Computed values

## rhombohedral Li5Pt2P2 [R-3m, no. 166]
r²SCAN results
density: 6.51 g/cm³
energy above competing phases: 18 meV/atom
cohesive energy: 3.67 eV/atom
states at Fermi level: 0.13 per eV per atom

## NaCl-type mercury selenide
r²SCAN+rVV10 results
density: 10.02 g/cm³
energy above competing phases: 112 meV/atom
cohesive energy: 1.86 eV/atom
states at Fermi level: 0.57 per eV per atom
experiment: HgSe (F-43m): cohesive energy 1.82 eV per atom (298 K); HgSe (tiemannite, F-43m): density 8.239 g/cm³ (calculated from X-ray cell)

## trigonal Ca4Al4Si4H3 [P3m1, no. 156]
r²SCAN results
density: 2.30 g/cm³
energy above competing phases: 22 meV/atom
cohesive energy: 3.67 eV/atom
states at Fermi level: 0.05 per eV per atom

## MgMoTe2Cl2 [P3m1]
rev-vdW-DF2 results
density: 5.07 g/cm³
energy above competing phases: 16 meV/atom

## tetragonal KZn2Sb2 [I4/mmm, no. 139]
r²SCAN+rVV10 results
density: 5.08 g/cm³
cohesive energy: 2.29 eV/atom
states at Fermi level: 0.20 per eV per atom

## trigonal SnGe2Te3 [P3m1, no. 156]
r²SCAN+rVV10 results
density: 6.23 g/cm³
energy above competing phases: 21 meV/atom
cohesive energy: 3.30 eV/atom

## cubic Mg6SbPN2 [Fm-3m, no. 225]
r²SCAN results
density: 3.53 g/cm³
cohesive energy: 3.38 eV/atom

## Cs2AgCl4 [I4/mmm]
r²SCAN+rVV10 results
density: 3.89 g/cm³
energy above competing phases: 23 meV/atom
cohesive energy: 3.08 eV/atom
states at Fermi level: 0.43 per eV per atom

## K2NaInF6 [Fm-3m]
r²SCAN+rVV10 results
density: 3.59 g/cm³
energy above competing phases: 10 meV/atom
cohesive energy: 4.12 eV/atom

## Sr4SiI4 [C2/m], no spin
r²SCAN+rVV10 results
density: 4.08 g/cm³
cohesive energy: 3.56 eV/atom

## orthorhombic BaYAgS3 [Cmcm, no. 63]
r²SCAN results
density: 4.87 g/cm³
cohesive energy: 4.89 eV/atom

## TiP2Se2S4 [Fdd2]
r²SCAN+rVV10 results
density: 2.83 g/cm³
energy above competing phases: -1 meV/atom
cohesive energy: 3.93 eV/atom

## rhombohedral LiPt2Ga4 [R-3m, no. 166]
r²SCAN results
density: 10.31 g/cm³
energy above competing phases: -13 meV/atom
cohesive energy: 4.13 eV/atom
states at Fermi level: 0.32 per eV per atom

## tetragonal Rh3Ge4 [I41/a, no. 88]
LDA results
density: 9.26 g/cm³
states at Fermi level: 0.51 per eV per atom
experiment: Rh3Ge4 (tetragonal, I-42d): density 8.5 g/cm³ (pycnometric)

## triclinic BaSeS [P-1, no. 2]
r²SCAN+rVV10 results
density: 4.42 g/cm³
energy above competing phases: 18 meV/atom
cohesive energy: 4.33 eV/atom

## orthorhombic LiSr2CuAs2 [Pmmn, no. 59]
r²SCAN+rVV10 results
density: 4.83 g/cm³
energy above competing phases: 15 meV/atom
cohesive energy: 3.69 eV/atom

## tetragonal SrAg4Cd2 [I4/mmm, no. 139]
r²SCAN results
density: 8.27 g/cm³
energy above competing phases: -6 meV/atom
cohesive energy: 2.41 eV/atom
states at Fermi level: 0.35 per eV per atom

## triclinic tin(II) thiocyanate [P-1, no. 2]
r²SCAN+rVV10 results
density: 2.86 g/cm³
energy above competing phases: 360 meV/atom
cohesive energy: 4.82 eV/atom

## TaI2ClF6 [P21212]
rev-vdW-DF2 results
density: 3.88 g/cm³
energy above competing phases: 70 meV/atom

## YbBeF4 [I41/a]
r²SCAN results
density: 6.36 g/cm³
energy above competing phases: -20 meV/atom
cohesive energy: 5.34 eV/atom

## Ge3TeI2Br2 [C2]
r²SCAN+rVV10 results
density: 5.00 g/cm³
cohesive energy: 2.88 eV/atom

## trigonal lithium hexafluorozirconate
r²SCAN results
density: 3.69 g/cm³
energy above competing phases: -10 meV/atom
cohesive energy: 5.26 eV/atom

## monoclinic AgSbI4 [P2/m, no. 10]
r²SCAN+rVV10 results
density: 5.54 g/cm³
energy above competing phases: 20 meV/atom
cohesive energy: 2.28 eV/atom

## rhombohedral LiZnSi2P [R3m, no. 160]
r²SCAN results
density: 3.04 g/cm³
energy above competing phases: 181 meV/atom
cohesive energy: 3.37 eV/atom

## MoO3·H2O [Ama2]
r²SCAN+rVV10 results
density: 3.56 g/cm³
cohesive energy: 4.79 eV/atom
experiment: H2MoO4 (phase not stated): density 3.112 g/cm³

## triclinic Na2Dy3O(BO3)3 [P1, no. 1]
GGA-PBEsol results
density: 5.53 g/cm³

## orthorhombic CsPdTlP2 [Cmcm, no. 63]
r²SCAN+rVV10 results
density: 6.14 g/cm³
energy above competing phases: 69 meV/atom
cohesive energy: 3.35 eV/atom

## monoclinic LiCuO2 [C2/m, no. 12]
r²SCAN results
density: 4.58 g/cm³
energy above competing phases: 26 meV/atom
cohesive energy: 4.04 eV/atom

## triclinic Tc2O5F4 [P-1, no. 2]
r²SCAN+rVV10 results
density: 4.25 g/cm³
energy above competing phases: -2 meV/atom
cohesive energy: 4.60 eV/atom

## tetragonal LiTi2Zn2Al [P4/mmm, no. 123]
GGA-PBEsol results
density: 4.88 g/cm³
states at Fermi level: 0.62 per eV per atom

## tetragonal PtAuAl4 [P4/mmm, no. 123]
r²SCAN results
density: 7.84 g/cm³
energy above competing phases: -11 meV/atom
cohesive energy: 4.65 eV/atom
states at Fermi level: 0.34 per eV per atom

## rhombohedral AgCd2NbF6 [R-3, no. 148], no spin
vdW-DF3-opt2 results
density: 5.76 g/cm³
states at Fermi level: 0.09 per eV per atom